Calculated properties

## GdBrCl [No. 160], U: 5, valence: 3
r²SCAN+U, with Gd³⁺ and U = 5 eV results
position of the highest filled 4f level by r2SCAN+U: -8.9 eV
position of the lowest empty 4f level by r2SCAN+U: 3.0 eV

## Pb2EuCaLi4 [No. 123], U: 5, valence: 2
r²SCAN+U, with Eu²⁺ and U = 5 eV results
position of the highest filled 4f level by r2SCAN+U: -2.3 eV
position of the lowest empty 4f level by r2SCAN+U: 7.8 eV

## monoclinic double perovskite NbYbSr2O6, U: 5, valence: 3
r²SCAN+U, with Yb³⁺ and U = 5 eV results
position of the highest filled 4f level by r2SCAN+U: -2.2 eV
position of the lowest empty 4f level by r2SCAN+U: 3.6 eV

## Cu2Eu3P2N [No. 166]
r²SCAN+U, with Eu²⁺ and U = 5 eV results
position of the highest filled 4f level by r2SCAN+U: -0.7 eV

## YbSbO4 [P2/c], U: 5, valence: 3
r²SCAN+U, with Yb³⁺ and U = 5 eV results
position of the highest filled 4f level by r2SCAN+U: -2.9 eV
position of the lowest empty 4f level by r2SCAN+U: 3.2 eV

## EuOBr [No. 129], U: 5, valence: 3
r²SCAN+U, with Eu³⁺ and U = 5 eV results
position of the highest filled 4f level by r2SCAN+U: -4.2 eV
position of the lowest empty 4f level by r2SCAN+U: 1.6 eV

## HfEu2O5 [No. 9], U: 5, valence: 3
r²SCAN+U, with Eu³⁺ and U = 5 eV results
position of the highest filled 4f level by r2SCAN+U: -3.5 eV
position of the lowest empty 4f level by r2SCAN+U: 2.2 eV

## hexagonal GdO3H3, U: 5, valence: 3
r²SCAN+U, with Gd³⁺ and U = 5 eV results
position of the highest filled 4f level by r2SCAN+U: -4.4 eV
position of the lowest empty 4f level by r2SCAN+U: 7.2 eV